Computed values

With r2SCAN, we obtain for Bi2S2Se in Immm a bulk modulus of 42 GPa. Calculations on Nb2ZrC2 in Immm with PET-OMAD-S (machine-learned potential) yield a bulk modulus of 198 GPa.